DFT results

With DFT-r2SCAN, we obtain for orthorhombic In4Rh4Y3 (space group Immm, #71) a calculated Eg of 0.00 eV.

Calculations on Zn2NCl (space group Pna21) with DFT-r2SCAN yield a Cl NQCC (absolute value) of 8.95 MHz and a max. NQR freq. (Cl) of 5.13 MHz.

With r2SCAN+SOC, we obtain for ScTiCo4 (space group F-43m) a spin-only magnetisation of 0.58 T.

Calculations on orthorhombic PdCoCuO4 (space group Imma, #74) with r2SCAN+U yield a formation energy per atom of -0.87 eV atom⁻¹.

Calculations on orthorhombic SnGa2Se4 (space group Cccm, #66) with r2SCAN+rVV10 yield a CBM effective mass of 0.34 mₑ.

With r2SCAN+rVV10, we obtain for K5Pb2S5 (space group C2/m) a λ_dip (reflectance) of 740 nm and a reflectivity at the dip wavelength of 11 %.

With DFT-r2SCAN, we obtain for ZrRu2 (space group P63/mmc) a Re(ε) at 633 nm of -9.9 and an ε2 at 633 nm of 42.

Calculations on Rh2SnSb (space group Pmc21) with DFT-r2SCAN yield an intraband plasma frequency of 3.51 eV, a r.m.s. Fermi speed of 7.20 ×10⁵ m/s, a ρ0λ product of 29.4 ×10⁻¹⁶ Ω m², an ωp,min of 2.65 eV, a largest principal plasma frequency of 4.69 eV and a ρ0λ along the best axis of 16.7 ×10⁻¹⁶ Ω m².

Calculations on tetragonal Al3InAu4Y2 (space group P-4m2, #115) with DFT-r2SCAN yield an intraband plasma frequency of 5.56 eV, a r.m.s. Fermi speed of 7.46 ×10⁵ m/s, a ρ0λ product of 12.4 ×10⁻¹⁶ Ω m², an ωp,min of 5.10 eV, a largest principal plasma frequency of 5.78 eV and a ρ0λ along the best axis of 11.4 ×10⁻¹⁶ Ω m².

Calculations on tetragonal Al2Cu (space group I41/amd, #141) with DFT-r2SCAN yield a formation energy per atom of -0.09 eV atom⁻¹. Experimentally, Al2Cu (I4/mcm) has a formation enthalpy of -9.75 kcal/mol (298 K).

Calculations on monoclinic YKRb2Cl6 (space group P21/c, #14) with r2SCAN+rVV10 yield a dNN(Y–Cl) of 2.63 angstrom, a dNN(K–Cl) of 3.00 angstrom and a dNN(Rb–Cl) of 3.25 angstrom.

With DFT-r2SCAN, we obtain for CsTb(CO3)2 (space group C2/c) a ΔE(VB1–VB2) of 0.14 eV.

Calculations on Mg3Au4Ga7 (space group C2/m) with DFT-r2SCAN yield an average atomic basin volume of magnesium from Bader analysis of 6.8 Å^3, an average atomic basin volume of gold from Bader analysis of 28.5 Å^3 and an average atomic basin volume of gallium from Bader analysis of 17.1 Å^3.

With DFT-r2SCAN, we obtain for hexagonal InCu2Y (space group P63/mmc, #194) a volume-normalized absorption cross section of a small nanosphere in water (400–700 nm) of 17 μm²/μm³ and a volume-normalized absorption cross section of a small nanosphere in water (700–1350 nm) of 9.3 μm²/μm³.

Calculations on Ti4TaMo (space group C2/m) with DFT-r2SCAN yield an elastic stiffness constant C11 of 225 GPa, an elastic stiffness constant C12 of 105 GPa, an elastic stiffness constant C13 of 108 GPa, an elastic stiffness constant C22 of 202 GPa, an elastic stiffness constant C23 of 98.4 GPa and an elastic stiffness constant C33 of 225 GPa.

With r2SCAN+rVV10, we obtain for monoclinic PaHg3Cl6 (space group C2/m, #12) a 5d-projected local density of states at the Fermi level per eV per mercury atom of 0.004, a 6d-projected local density of states at the Fermi level per eV per protactinium atom of 0.008, a 5f-projected local density of states at the Fermi level per eV per protactinium atom of 0.076 and a 3p-projected local density of states at the Fermi level per eV per chlorine atom of 0.004.